- vanadium ditelluride (VTe2) in R3m, #160, 2D sheet, 1 layer: r²SCAN+D3(BJ) electron affinity 4.92 eV
- SnZnSe2 in P63mc, #186, 2D sheet, 2 layers: HSE06+D3(BJ) (remark: doubtful) electron affinity 5.61 eV
- GaAl2N3 in I-4m2, #119, (100) facet, 7.8 Å film: TM electron affinity 3.44 eV
- ordered InP0.75As0.25 in P3m1, #156, (11-20) facet, 6.3 Å film: r²SCAN+D3(BJ)-ATM electron affinity 4.13 eV
- MgLa2NbO6 in R-3, (11-20) surface, 5.7 Å film: PBEsol electron affinity 3.02 eV
- AgCd2AlSe4 in I-42m, #121, (100) facet, 9.0 Å film: PBEsol electron affinity 4.73 eV
- MgGa2SiN4 in I-42m, #121, (100) facet, 11.4 Å film: LDA electron affinity 6.01 eV
- CsC2N5 in C2/c, #15, (001) facet, 9.0 Å film: r2SCAN electron affinity 1.99 eV
- ordered Hf0.5Ti0.5NiSi in R3m, #160, (11-20) facet, 4.0 Å film: HSE06 electron affinity 3.41 eV
- ordered Sb2S1.5Se1.5 in Pmc21, #26, 2D sheet, 2 layers: rev-vdW-DF2 (remark: doubtful) electron affinity 4.64 eV
- CaInBr3 in Cmcm, #63, (010) facet, 13.8 Å film: HSE06 electron affinity 2.62 eV
- Sn4PtS3Se7 in Cm, sheet, 1 layer: rev-vdW-DF2 (remark: doubtful) electron affinity 5.30 eV